First-principles data

O₂ on Cl-functionalized α-cristobalite SiO₂(101) (4.9 Cl per nm²), molecular adsorption, coverage 0.61 nm⁻²
functional: r²SCAN+rVV10
shortest nonbonded distance from O of the adsorbed species to Si of the substrate surface: 3.34 angstrom
largest-magnitude change in O-O bond length on adsorption (signed): 0.000 angstrom